Calculated properties

Compound  Functional  Minimum adatom–Al distance in the ground-state adsorption geometry [Å]  Adatom height at the lowest-energy site, relative to the outermost atom of the clean surface [Å]  Adatom local spin magnetic moment, magnitude, by Hirshfeld analysis at the energetically most favourable site [Bohr magnetons]  hcp versus fcc hollow energy difference, hcp minus fcc [eV]
single Al adatom on a 3% biaxially compressed Al(111) surface  r2SCAN+rVV10  2.67  2.09  0.00  -0.025